ordered Sn0.5Si3.5C (space group Cm, No. 8), -1.6% biaxial strain in the (001) plane
functional: HSE06
remark: doubtful
theoretical direct gap Eg,dir: 0.759 eV

Hg3GeO4 (space group P1, No. 1), +1.5% biaxial strain in the (100) plane
functional: r²SCANh
theoretical direct gap Eg,dir: 3.256 eV

GaSeBr7 (space group Pc), -1% uniaxial strain along [100]
functional: PBEsol0
theoretical direct gap Eg,dir: 3.867 eV

Fe4Sb4Se3S (space group P1)
functional: HSE06
theoretical direct gap Eg,dir: 1.504 eV

C6H8O2 (space group C2/c, No. 15), at 8 GPa
functional: HSE06+D3(BJ)
theoretical direct gap Eg,dir: 3.299 eV

pyrochlore Zr2Y2O7, +1.2% uniaxial strain along [001]
functional: HSE06
theoretical direct gap Eg,dir: 4.498 eV
strain energy: 1.475 meV/atom
σ_uniaxial (tensile > 0): 3.249 GPa

Cd2Hg2Te3S (space group P1), -2% uniaxial strain along [001]
functional: HSE03
theoretical direct gap Eg,dir: 0.544 eV

C26H12S8 (space group P-1, No. 2)
functional: HSE06+D3(BJ)
theoretical direct gap Eg,dir: 2.112 eV

In2Al3AsP4 (space group R3m), -1.6% biaxial strain in the (0001) plane
functional: HSE06
theoretical direct gap Eg,dir: 1.856 eV
directionally averaged hole effective mass (harmonic mean): 0.288 m_0
strain energy: 6.323 meV/atom
average in-plane stress (tensile positive): -2.814 GPa

tetragonal zircon VBiO4 (space group I41/amd, No. 141)
functional: HSE06
theoretical direct gap Eg,dir: 3.862 eV

BiSF (space group P4/nmm), on the lattice of YSF
functional: HSE06
theoretical direct gap Eg,dir: 2.142 eV
G_VRH: 57.83 GPa
Hill Young's modulus EH: 154.4 GPa
elastic stiffness c11: 225.9 GPa
elastic stiffness c12: 122.2 GPa
elastic stiffness c13: 117.3 GPa

AlScY2N4 (space group C2/m, No. 12), -1% uniaxial strain along [010]
functional: GGA-PBEsol
theoretical direct gap Eg,dir: 1.117 eV

C10H8ClN3 (space group P-1, No. 2)
functional: HSE06+D3(BJ)
theoretical direct gap Eg,dir: 3.826 eV
directionally averaged hole effective mass (harmonic mean): 4.119 m_0

MoBaSe4 (space group I41/a, No. 88)
functional: GW (G0W0 from HSE06)
theoretical direct gap Eg,dir: 1.942 eV

TiZr2HfO8 (space group C222, No. 21)
functional: DSH
theoretical direct gap Eg,dir: 5.867 eV

Hf2InCuO6 (space group R3, No. 146)
functional: evGW0@r²SCAN
theoretical direct gap Eg,dir: 2.874 eV